| Formula | Case | Theory | Remark | Result |
|---|---|---|---|---|
| Si(110) surface with each topmost Si atom bonded to one H atom | etch step (*Si)(*SiH)2SiH + HF(g) + H2O(g) → (*Si)(*SiH)2SiF + H2(g) + H2O(g) (HF replacing H, with H2O as the proton's relay), 1.25 nm² cell | r2SCAN+rVV10 | this method missed its lab check on barriers | Ea (from the adsorbed state) 1.18 eV; energy of the transition state with respect to the infinitely separated reactants 0.47 eV; reverse barrier from the adsorbed products 1.76 eV |
| clean W(110) surface | reaction HfCp(NMe2)3 → C11H22HfN3* + H* (by C-H scission; HfCp(NMe2)3 = (cyclopentadienyl)tris(dimethylamido)hafnium) at a full inhibitor layer of methanethiol (bound by MeSH → CH3S* + ½ H2; 8.1 per nm²), less one molecule per cell,, 1.48 nm² cell | rev-vdW-DF2//r2SCAN+rVV10 | not checked against measurements; an unconfirmed saddle; its electronic state is in doubt; the reference layer relaxed to a lower form | activation barrier relative to the adsorbed state 2.41 eV |
| a-Si2N2O (NH2: 1.7 nm⁻², OH: 3.4 nm⁻², NH: 3.4 nm⁻²) | reaction O-H* + RuO4 → O-RuO3(OH)*, 1.18 nm² cell | rev-vdW-DF2//r2SCAN+rVV10 | r2SCAN+rVV10 missed its lab check on barriers; an electron probably moves on adsorption; its edge-sharing tetrahedra may be unusually reactive; one patch of a glass that a learned potential made; the slab has a lower form | activation barrier relative to the adsorbed state 1.01 eV |
| Ti(0001) clean surface | reaction MoCl5 → MoCl4* + Cl* (dissociative adsorption), 1.19 nm² cell | RPBE//r2SCAN+rVV10 | r2SCAN+rVV10 missed its lab check on barriers; its electronic state is in doubt; r2SCAN+rVV10's magnetism here may be an artefact | Ea from the adsorbed state 0.06 eV; ETS − E(separated reactants) -6.46 eV; activation energy of the reverse reaction 1.66 eV |